DFT results

MnCo (space group P4/mmm, #123) (with the lattice vectors of IrMn) was studied in GGA-PBEsol, where its mean distance to the nearest neighbour equals 2.594 Å and its mean distance from the Co site to its 12 nearest neighbours equals 2.616 Å. Within HSE, ordered Cd0.4Zn0.6S0.2Te0.8 (space group R3m, #160) (under +2.25% shear between [1-100] and [11-20]) is found to have a mean distance to the nearest neighbour of 2.600 Å, a shortest distance from Te to its first shell of neighbours of 2.638 Å and a longest distance from Te to its first shell of neighbours of 2.811 Å. Within r2SCAN+rVV10, Mn2CrI6 (space group C2/m, #12) ((001) plane strained biaxially by +1%, remaining dimensions unchanged) is found to have a mean distance to the nearest neighbour of 2.862 Å, a shortest distance from Mn to its first shell of neighbours of 2.899 Å and a longest distance from Mn to its first shell of neighbours of 2.947 Å. RhPdSc2 (space group P4/mmm, #123) (with the lattice vectors of Sc2NiPd) was studied in r²SCAN, where its mean distance to the nearest neighbour equals 2.789 Å and its mean distance from the Rh site to its 14 nearest neighbours equals 2.964 Å.